According to hybrid DFT (HSE06), BeHgCdO3 [Imm2, no. 44] has a theoretical band gap of 0.8 eV. At the PBEsol+DMFT level, Zr2MoC2N [P-3m1, no. 164] shows a theoretical band gap of 0.0 eV. At the hybrid DFT (HSE06) level, Cs2NaTaTe3Se [Cm, no. 8] shows a theoretical band gap of 2.1 eV. At the hybrid DFT (HSE06) level, PdAu2Zn2 [R-3m, no. 166] shows a theoretical band gap of 0.0 eV. According to TASK, BaO [P63/mmc] (at 4 GPa) has a theoretical band gap of 3.7 eV. As measured, BaO (Fm-3m) at ambient pressure has a band gap of 4.2 eV (single crystal). According to hybrid DFT (HSE06), ordered Mg0.5Zn0.5S0.5Se0.5 [Pmm2, no. 25] has a theoretical band gap of 3.2 eV. According to BEEF-vdW, ordered Co2NiAl2.5In0.5 [I4/mmm, no. 139] has a theoretical band gap of 0.0 eV. At the hybrid DFT (HSE06) level, ordered Mg1.5Zn0.5Cu [Cmmm, no. 65] shows a theoretical band gap of 0.0 eV.